First-principles data

amorphous In-Ga-Zn oxide (In:Ga:Zn = 1:4:1), O atom (bonded to 3 Ga; 3.97 Å from the defect) at interstitial H (charge -1; as H on metal; nearest metals Ga at 1.6 Å, Ga at 1.8 Å, Zn at 2.8 Å, Ga at 3.1 Å and In at 3.2 Å); HSE06 on r2SCAN geometries (remark: such values missed their lab check; a learned potential made the glass; usually not the lowest form at this charge); quadrupole coupling C_Q of ¹⁷O: 6.58 MHz
monoclinic (P21/c) ZrO2 with Sr on 6.25% of the cation sites and W on 6.25% of the cation sites, stress-free, one quasi-random Zr28Sr2W2O64 cell; r2SCAN+rVV10 (remark: not checked against measurements); energy relative to the polar Pca21 phase: -15.9 meV per formula unit
the reaction Ru(Me-amd)2(CO)2* → Ru(CH3NC(CH3)NCH2)(Me-amd)(CO)2* + H* on Al-terminated RuAl(100) precovered with 1.9 Me-amd per nm², 1.61 nm² cell, Me-amd: N,N'-dimethylacetamidinate; rev-vdW-DF2; C-H distance in the transition state (breaking bond): 1.48 Å; magnitude of the transition state's imaginary frequency (rigid slab): 1357 cm-1; net Bader charge on the adsorbate in the transition state: -2.85 e; zero-point correction to the forward barrier: -0.21 eV
SiClF* dissociation to SiCl* + F* on the CoSi2(110) surface exposing both Co and Si; harmonic transition-state theory on rev-vdW-DF2 (remark: this method missed its lab check on barriers); log10 of the forward rate constant in s⁻¹ (200 °C): 5.7; log10 of the forward rate constant in s⁻¹ (300 °C): 6.9; log10 of the forward rate constant in s⁻¹ (400 °C): 7.7; log10 of the backward rate constant in s⁻¹ (300 °C, per site at unit coverages): 4.6